According to TASK, GaAl7As8 [Pmm2] has a harmonic average of the effective mass of holes over crystal directions of 0.279 m₀.

In experiments on unstrained CdTe (zincblende, F-43m), the hole mass is 0.66 m_e. At the BLYP level, CdTe [P42/mnm] (+3.38% shear strain between [001] and [110]) shows a harmonic average of the effective mass of holes over crystal directions of 0.198 m₀.

According to r²SCAN, Sr2MnO3 [C2/c] (+2% biaxial strain in the (001) plane, other dimensions held) (remark: not the ground state; doubtful) has a harmonic average of the effective mass of holes over crystal directions of 4.062 m₀.

According to LDA, SrPtO$_3$ [#182] (in the CaPtO$_3$ lattice) has a harmonic average of the effective mass of holes over crystal directions of 1.845 m₀.

At the HSE level, double perovskite Cs$_2$NaYbCl$_6$ (remark: doubtful) shows a harmonic average of the effective mass of holes over crystal directions of 1.858 m₀.

At the LDA level, C$_2$F$_3$N [#14] (at a pressure of 1.5 GPa) (remark: doubtful) shows a harmonic average of the effective mass of holes over crystal directions of 8.961 m₀.

Measurements on unstrained CdSe (P63mc) find a hole mass of 0.6 m_e (density-of-states). According to GGA-PBEsol, sphalerite-type CdSe (+2.4% biaxial strain parallel to (110), zero out-of-plane strain) has a harmonic average of the effective mass of holes over crystal directions of 0.116 m₀, an E(ε) − E(0) of 10.73 meV/atom and a mean biaxial stress (tension positive) of 2.580 GPa.

At the r²SCAN+D3(BJ) level, SnH$_2$F$_2$ [#15] (remark: doubtful) shows a harmonic average of the effective mass of holes over crystal directions of 1.076 m₀.

At the r²SCAN+rVV10 level, ZrHf$_3$SSe$_7$ [#8] shows a harmonic average of the effective mass of holes over crystal directions of 0.280 m₀.

According to LDA, NaCu2VS4 [P-42m] (+1.2% uniaxial strain along [110]) (remark: doubtful) has a harmonic average of the effective mass of holes over crystal directions of 0.803 m₀.

At the SG4 level, Sr$_2$HfTiO$_6$ [#87] (strained +4.5% in shear between [001] and [110]) (remark: doubtful) shows a harmonic average of the effective mass of holes over crystal directions of 1.750 m₀.

At the r²SCAN level, Sr$_3$Pb$_2$O$_7$ [#63] shows a harmonic average of the effective mass of holes over crystal directions of 0.743 m₀.

At the GGA-PBEsol level, kesterite Ag$_2$ZnSiS$_4$ shows a harmonic average of the effective mass of holes over crystal directions of 0.916 m₀.

At the GGA-PBEsol level, Al$_4$ZrTi$_2$O$_{12}$ [#148] (remark: doubtful) shows a harmonic average of the effective mass of holes over crystal directions of 1.605 m₀.

At the LDA level, Ba4GaTaO8 [Cmmm] (remark: doubtful) shows a harmonic average of the effective mass of holes over crystal directions of 1.323 m₀.

According to GGA-PBEsol, YSc$_2$Ga$_2$N$_5$ [#160] has a harmonic average of the effective mass of holes over crystal directions of 0.521 m₀.

At the GGA-PBEsol level, MgCs$_2$SiTeSe$_3$ [#8] shows a harmonic average of the effective mass of holes over crystal directions of 0.556 m₀, a median of the energy distribution of optical transitions of 5.487 eV, a Voigt–Reuss–Hill shear modulus of 10.05 GPa, an isotropic Young's modulus in the Voigt–Reuss–Hill (VRH) scheme of 25.84 GPa and a Poisson's ratio (Voigt–Reuss–Hill average) of 0.286.

According to rev-vdW-DF2, PN$_2$Br$_5$ [#1] (remark: doubtful) has a harmonic average of the effective mass of holes over crystal directions of 3.913 m₀.

According to r²SCAN, Ag$_3$TlTiS$_4$ [#215] has a harmonic average of the effective mass of holes over crystal directions of 0.743 m₀, a Voigt–Reuss–Hill shear modulus of 4.70 GPa, an isotropic Young's modulus in the Voigt–Reuss–Hill (VRH) scheme of 13.55 GPa, a C11 of 59.25 GPa and a C12 of 27.46 GPa.

According to r²SCAN, ZnGeO3 [Pnma] has a harmonic average of the effective mass of holes over crystal directions of 3.252 m₀ and a median of the energy distribution of optical transitions of 10.32 eV.

According to MS1, C$_5$H$_5$NO [#92] has a harmonic average of the effective mass of holes over crystal directions of 4.820 m₀.

According to rVV10, C$_7$H$_8$O$_2$Te [#2] (remark: doubtful) has a harmonic average of the effective mass of holes over crystal directions of 2.225 m₀.

According to TASK, cubic inverse perovskite Sr$_3$SiO has a harmonic average of the effective mass of holes over crystal directions of 0.141 m₀.

According to LDA+SOC, Na$_2$Se [#224] (in the Ag$_2$Se lattice) has a harmonic average of the effective mass of holes over crystal directions of 0.634 m₀.

According to rVV10, CH$_4$As$_2$O [#113] (at a pressure of 3 GPa) has a harmonic average of the effective mass of holes over crystal directions of 1.236 m₀.

At the BLYP level, hexagonal La$_2$O$_3$ [#164] (remark: doubtful) shows a harmonic average of the effective mass of holes over crystal directions of 1.628 m₀.

At the HLE16 level, CdAs$_2$S$_4$ [#166] (remark: doubtful) shows a harmonic average of the effective mass of holes over crystal directions of 1.817 m₀.

At the LAK level, Pb$_6$S$_2$SeTe$_3$ [#12] (remark: doubtful) shows a harmonic average of the effective mass of holes over crystal directions of 0.185 m₀.

According to r²SCAN, Sn$_4$AtI$_7$ [#8] (in the Pb$_4$AtI$_7$ lattice) has a harmonic average of the effective mass of holes over crystal directions of 1.232 m₀.

At the mBJ level, Li8SnGeO8 [Amm2] (+3% shear strain between [010] and [001]) shows a harmonic average of the effective mass of holes over crystal directions of 1.978 m₀.

At the r²SCAN level, In$_2$MoWN$_6$ [#146] shows a harmonic average of the effective mass of holes over crystal directions of 0.923 m₀ and a median of the energy distribution of optical transitions of 4.112 eV.

According to rev-vdW-DF2, W$_3$MoS$_8$ [#44] has a harmonic average of the effective mass of holes over crystal directions of 0.717 m₀.